{"formula": "monoclinic Si2GeSb3Te9", "sg": "Cm", "xc": "r2SCAN+rVV10", "remark": "doubtful: it includes the strain energy of another functional's geometry", "energy of mixing from GeSbTe3 and SiSbTe3 in the R3m structure [meV/atom]": -5.71}